Calculated properties

SrSbVO5 (P-1), -1% biaxial strain in the (100) plane by DFT (r2SCAN) => electron band mass 2.47 mₑ
RbIrS2 (P-3m1) by DFT-PBEsol => atomic volume 21.0 Å³ per atom
MgAg2MoSe4 (I-4) by AM05 (remark: not the ground state) => maximum local spin moment 1.368 μB
Fe5GaAl2 (P42/mmc) by TM (remark: doubtful: it includes the strain energy of another functional's geometry) => energy relative to the ordered I4/mmm structure 5.804 meV atom⁻¹
Cd2Ta3O8 (C2/m) by DFT (r2SCAN) => Cd-site bond length averaged over the 6 nearest neighbours 2.399 Å
Si5Ge6C (Pm), at 1.5 gigapascals by GFN1-xTB (tight binding) => calculated energy gap 0.00 eV
Ca3AsBrCl2 (P4/mmm), lattice fixed to that of Ca3PBrCl2 by DFT-PBEsol => elastic stiffness c33 115.5 GPa, elastic stiffness c44 19.44 GPa, VRH Poisson's ratio 0.247, longitudinal sound velocity vl (polycrystalline) 5.165 km s⁻¹, isotropic aggregate VS 2.992 km s⁻¹, Debye temperature from elastic wave velocities 332.4 K
Zr4MoGa (P4/mcc) by WC => electronic density of states near the Fermi level (within about 0.4 eV) 1.087 states/eV per atom